DFT results

tetragonal YScRhPt (space group No. 99) | PET-OMAD-S (machine-learned potential) | elastic tensor component C44: 44.90 GPa | isotropic Poisson ratio (VRH): 0.358 | isotropic aggregate V_P: 4.236 km/s | polycrystalline shear wave velocity: 1.993 km/s | Debye temperature from elastic constants: 253.6 K
trigonal ScIn2N3 (space group No. 164) | MACE-MPA-0 (machine-learned potential) | elastic tensor component C44: 77.72 GPa | isotropic Poisson ratio (VRH): 0.258 | isotropic aggregate V_P: 6.411 km/s | polycrystalline shear wave velocity: 3.663 km/s | Debye temperature from elastic constants: 522.1 K
rhombohedral CuMn2GeO6 (space group No. 146) | PET-OMat-S (machine-learned potential) | elastic tensor component C44: 23.13 GPa | highest zone-center phonon frequency of the computed cell: 598.1 cm⁻¹ | isotropic Poisson ratio (VRH): 0.381 | isotropic aggregate V_P: 5.978 km/s | polycrystalline shear wave velocity: 2.619 km/s | Debye temperature from elastic constants: 402.4 K
KYTe4 (space group P4/nbm) | HSE06 hybrid DFT | elastic tensor component C44: 10.20 GPa | isotropic Poisson ratio (VRH): 0.246 | isotropic aggregate V_P: 3.146 km/s | polycrystalline shear wave velocity: 1.826 km/s | Debye temperature from elastic constants: 185.6 K
tetragonal Cu8Se (space group No. 139) | PET-MAD-S 1.6 (machine-learned potential) | elastic tensor component C44: 55.71 GPa | isotropic Poisson ratio (VRH): 0.362 | isotropic aggregate V_P: 4.375 km/s | polycrystalline shear wave velocity: 2.033 km/s | Debye temperature from elastic constants: 294.7 K
tetragonal Ag2ZnSiTe4 (space group No. 82) | PET-OMat-S (machine-learned potential) | elastic tensor component C44: 21.88 GPa | isotropic Poisson ratio (VRH): 0.330
trigonal CoPdCuSn (space group No. 156) | GGA-PBEsol | elastic tensor component C44: 45.64 GPa
orthorhombic HfIr2Ga (space group No. 69) | PET-OMat-S (machine-learned potential) | elastic tensor component C44: 88.82 GPa | isotropic Poisson ratio (VRH): 0.333 | isotropic aggregate V_P: 4.396 km/s | polycrystalline shear wave velocity: 2.199 km/s | Debye temperature from elastic constants: 292.3 K
YZr2Zn (space group P4mm) | PET-OMat-S (machine-learned potential) | elastic tensor component C44: 47.31 GPa | isotropic Poisson ratio (VRH): 0.301 | isotropic aggregate V_P: 4.214 km/s | polycrystalline shear wave velocity: 2.249 km/s | Debye temperature from elastic constants: 263.0 K
tetragonal Zr4Ag3 (space group No. 139) | EAM (force field) | elastic tensor component C44: 64.14 GPa | isotropic Poisson ratio (VRH): 0.395 | isotropic aggregate V_P: 4.314 km/s | polycrystalline shear wave velocity: 1.795 km/s | Debye temperature from elastic constants: 219.8 K
tetragonal PtGaSi (space group No. 129) | PET-OMat-S (machine-learned potential) | elastic tensor component C44: 26.54 GPa | isotropic Poisson ratio (VRH): 0.431 | isotropic aggregate V_P: 3.677 km/s | polycrystalline shear wave velocity: 1.281 km/s | Debye temperature from elastic constants: 167.8 K
tetragonal HfGeO4 (space group No. 113) | MACE-MPA-0 (machine-learned potential) | elastic tensor component C44: 103.4 GPa | isotropic Poisson ratio (VRH): 0.273 | isotropic aggregate V_P: 6.388 km/s | polycrystalline shear wave velocity: 3.567 km/s | Debye temperature from elastic constants: 529.7 K
trigonal MgCrF6 (space group No. 149) | PET-OMat-S (machine-learned potential) | elastic tensor component C44: 45.49 GPa | isotropic Poisson ratio (VRH): 0.245 | isotropic aggregate V_P: 5.511 km/s | polycrystalline shear wave velocity: 3.204 km/s | Debye temperature from elastic constants: 463.1 K
tetragonal GdCu2Ge2 (space group No. 139) | PET-OMat-S (machine-learned potential) | elastic tensor component C44: 56.69 GPa | isotropic Poisson ratio (VRH): 0.272 | isotropic aggregate V_P: 4.467 km/s | polycrystalline shear wave velocity: 2.501 km/s | Debye temperature from elastic constants: 320.6 K
Pt12CoNi2 (space group I4/m) | SevenNet-l3i5 (machine-learned potential) | elastic tensor component C44: 104.2 GPa | highest zone-center phonon frequency of the computed cell: 215.2 cm⁻¹ | energy of mixing ΔE_mix (reference states: Pt4Ni and Pt4Co, both in space group I4/m): -0.601 meV per atom | isotropic Poisson ratio (VRH): 0.377 | isotropic aggregate V_P: 4.346 km/s | polycrystalline shear wave velocity: 1.929 km/s
rhombohedral ordered Ba1.5Sr1.5Sn0.5Ge0.5O (space group No. 166) | r2SCAN meta-GGA | elastic tensor component C44: 32.98 GPa | isotropic Poisson ratio (VRH): 0.202 | isotropic aggregate V_P: 4.186 km/s | polycrystalline shear wave velocity: 2.558 km/s | Debye temperature from elastic constants: 273.1 K